Computed values

At the HSE level, Lu$_{2}$SnO (space group P4/nmm) (remark: doubtful: it includes the strain energy of another functional's geometry) shows an E$_{f}$ of -1.9 eV per atom.
At the GGA-PBEsol level, CaTl$_{2}$I$_{4}$ (space group C2/m) shows an E$_{f}$ of -1.2 eV per atom.
According to r²SCAN, Cd$_{5}$Zn$_{3}$Se$_{6}$Te$_{2}$ (space group R3m) has an E$_{f}$ of -0.7 eV per atom.
At the r²SCAN level, In$_{3}$Au$_{2}$P$_{5}$ (space group P4/mmm) shows an E$_{f}$ of 0.2 eV per atom.
According to r²SCAN, NbTiCSi (space group R3m) has an E$_{f}$ of -0.6 eV per atom.
According to SCAN+rVV10, MoTa$_{2}$Se$_{3}$Te$_{3}$ (space group P3m1) has an E$_{f}$ of -0.5 eV per atom.
At the r²SCAN level, La3YAl2O9 (space group P3m1) shows an E$_{f}$ of -3.2 eV per atom.
At the SevenNet-0+D3(BJ) (machine-learned potential) level, C$_{4}$I$_{2}$F$_{6}$Te (space group C2/c) shows an E$_{f}$ of -0.7 eV per atom.
According to rev-vdW-DF2, VSn$_{2}$S$_{2}$Se$_{4}$ (space group C2/m) has an E$_{f}$ of -0.5 eV per atom.
According to MACE-MPA-0 (machine-learned potential), Ta4ReS10 (space group Cm, monoclinic) (remark: doubtful: it includes the strain energy of another functional's geometry) has an E$_{f}$ of -0.9 eV per atom.
According to RPA@PBEsol, TaCo (space group P4/nmm) (remark: doubtful: it includes the strain energy of another functional's geometry) has an E$_{f}$ of 0.0 eV per atom.
At the r²SCAN level, CdHgZn2Te4 (space group Amm2) (Cm order with 46% unlike pairs) shows an E$_{f}$ of -0.5 eV per atom.
At the HSE level, Li2ZnBr2I2 (space group P1) shows an E$_{f}$ of -1.3 eV per atom.
At the GGA-PBEsol level, Zr$_{3}$NbCN$_{2}$ (space group Imm2) shows an E$_{f}$ of -1.3 eV per atom.
According to MACE-MPA-0 (machine-learned potential), Pt$_{2}$CoNiGe$_{2}$ (space group P-4m2) has an E$_{f}$ of -0.3 eV per atom.
According to GGA-PBEsol, PbCd$_{4}$S$_{5}$ (space group Imm2) has an E$_{f}$ of -0.5 eV per atom.